First-principles data

## second transition state for Si–O bond breaking in SiO₂ etching by liquid water (cluster model Si(OH)₃-OSiH₃), 2 further explicit waters, in pure water, associative path; at this point: Si-O breaks and 3 H transfers
ωB97M-V/SMD//B3LYP-D4 results
Si-O Wiberg bond order (bond to the leaving group): 0.49
intrinsic atomic orbital charge on the central Si: 1.86 e
intrinsic atomic orbital charge on the leaving O: -1.00 e

## the first intermediate in the aqueous cleavage of the Si-O bond of SiF3-OSi(OH)3 (a cluster model of SiO2) by HF with acetic acid, 3 further explicit waters, etchant at 1 mol/L, its parts already together, associative path; at this point: adduct
ωB97M-V/SMD//B3LYP-D4 results
Si-O Wiberg bond order (bond to the leaving group): 0.69
intrinsic atomic orbital charge on the central Si: 2.06 e
intrinsic atomic orbital charge on the leaving O: -1.03 e